Computed values

Within r2SCAN, NiCo3FeSe5 (C2) is found to have a density of 5.46 g/cm³, a cohesive energy of 3.90 eV/atom and a states at Fermi level of 0.195 per eV per atom.
cubic Fe7 Ga1 (Fm-3m, No. 225) was studied in r2SCAN, where its density equals 7.86 g/cm³, its energy above competing phases equals 67 meV/atom, its cohesive energy equals 4.44 eV/atom and its states at Fermi level equals 0.64 per eV per atom.
tetragonal CoSe (P4/nmm) was studied in r2SCAN, where its density equals 5.92 g/cm³, its energy above competing phases equals 94 meV/atom, its cohesive energy equals 3.84 eV/atom and its states at Fermi level equals 0.78 per eV per atom. In the lab, CoSe (NiAs type, P63/mmc) shows a density of 7.65 g/cm³. In the lab, CoSe (P63/mmc) shows a cohesive energy of 721 kJ/mol (heats of formation).
orthorhombic Ca1 Eu3 Pt4 (Pmm2, No. 25) was studied in PBE, where its density equals 10.93 g/cm³, its energy above competing phases equals 3 meV/atom, its cohesive energy equals 4.68 eV/atom and its states at Fermi level equals 1.53 per eV per atom.
triclinic Ag2 Nb4 O11 (P-1, No. 2) was studied in r2SCAN, where its density equals 5.59 g/cm³ and its cohesive energy equals 6.07 eV/atom.
cubic CaB6 (calcium boride) (Pm-3m, No. 221) (spin polarization neglected) was studied in r2SCAN, where its density equals 2.46 g/cm³, its cohesive energy equals 6.08 eV/atom and its states at Fermi level equals 0.01 per eV per atom. Measurements on CaB6 (CaB6 type, Pm-3m) find a density of 2.46 g/cm³.
Within r2SCAN, tetragonal BaHCl (barium hydride chloride) (P4/nmm, No. 129) is found to have a density of 4.12 g/cm³, an energy above competing phases of -42 meV/atom and a cohesive energy of 3.75 eV/atom. In experiments on it, the density is 4.08 g/cm³ (PbClF type, 298 K).
rhombohedral Li1 Mg1 Mn3 O12 (R3, No. 146) (spin polarization neglected) was studied in PBE, where its density equals 2.18 g/cm³ and its cohesive energy equals 4.56 eV/atom.
Within r2SCAN, La2CuAlO6 (R-3) is found to have a density of 6.82 g/cm³ and a cohesive energy of 6.13 eV/atom.
monoclinic Ba1 Fe3 O6 (C2/m, No. 12) was studied in r2SCAN, where its density equals 4.63 g/cm³, its energy above competing phases equals 115 meV/atom and its cohesive energy equals 5.17 eV/atom.
Within r²SCAN+U, triclinic F7 Mn3 (P-1, No. 2) is found to have a density of 3.92 g/cm³ and an energy above competing phases of 17 meV/atom.
AgSnF8 (C2/c) was studied in r2SCAN, where its density equals 4.52 g/cm³, its energy above competing phases equals 47 meV/atom and its cohesive energy equals 3.05 eV/atom.
tetragonal Au5 Cs3 Zn1 (P4/mmm, No. 123) (spin polarization neglected) was studied in PBE, where its density equals 5.94 g/cm³, its cohesive energy equals 2.23 eV/atom and its states at Fermi level equals 0.15 per eV per atom.
orthorhombic Al1 La1 Mg1 (Pnma, No. 62) (spin polarization neglected) was studied in r2SCAN, where its density equals 3.94 g/cm³, its cohesive energy equals 3.40 eV/atom and its states at Fermi level equals 0.424 per eV per atom.
Within r2SCAN, orthorhombic CoS (cobaltous sulfide) (Cccm, No. 66) is found to have a density of 4.64 g/cm³, an energy above competing phases of 281 meV/atom and a cohesive energy of 4.07 eV/atom. In experiments on CoS (P63/mmc), the cohesive energy is 4.1 eV per atom. In experiments on CoS (phase not stated), the density is 5.45 g/cm³ (described as amorphous powder).
Within r2SCAN, tetragonal YTaO4 (yttrium orthotantalate) (I41/amd, No. 141) is found to have a density of 6.32 g/cm³, an energy above competing phases of 143 meV/atom and a cohesive energy of 7.33 eV/atom. In experiments on YTaO4 (phase not stated), the density is 7.5 g/cm³ (Nb-activated phosphor).
Within r2SCAN, cubic Rh1 Sn2 (Fm-3m, No. 225) is found to have a density of 8.84 g/cm³, a cohesive energy of 4.39 eV/atom and a states at Fermi level of 0.38 per eV per atom. In the lab, Rh1 Sn2 (CoGe2 type) shows a density of 9.39 g/cm³ (low-temperature form).
Within PBE, NaCl-type yttrium monosulphide is found to have a density of 4.75 g/cm³, an energy above competing phases of -209 meV/atom, a cohesive energy of 5.65 eV/atom and a states at Fermi level of 0.47 per eV per atom. Measurements on it find a density of 4.83 g/cm³.
Within r2SCAN, tetragonal Co4 Cu1 Fe2 Ni1 (I4/mmm, No. 139) is found to have a density of 8.74 g/cm³, a cohesive energy of 4.58 eV/atom and a states at Fermi level of 0.733 per eV per atom.
cubic Li1 Pr1 Pt1 Sn1 (F-43m, No. 216) was studied in r2SCAN, where its density equals 9.43 g/cm³ and its energy above competing phases equals -5 meV/atom.
Within r2SCAN, monoclinic V2O5 (divanadium pentoxide) (Cc, No. 9) is found to have a density of 2.26 g/cm³ and a cohesive energy of 5.80 eV/atom. When V2O5 (Pmmn) is measured, the density is 3.357 g/cm³. When V2O5 (orthorhombic, Pmmn) is measured, the cohesive energy is 3802 kJ/mol (atomization energy at 0 K).
Within r²SCAN+rVV10, cubic C1 Ca1 Li2 (Fm-3m, No. 225) is found to have a density of 2.31 g/cm³ and a cohesive energy of 2.83 eV/atom.
Within r2SCAN, rhombohedral Ge5 K4 Pt3 (R3, No. 146) (spin polarization neglected) is found to have a density of 5.91 g/cm³, a cohesive energy of 3.70 eV/atom and a states at Fermi level of 0.31 per eV per atom.
Within r2SCAN, orthorhombic F5 Hg4 Na1 (Pmn21, No. 31) is found to have a density of 8.88 g/cm³, an energy above competing phases of 50 meV/atom and a cohesive energy of 2.36 eV/atom.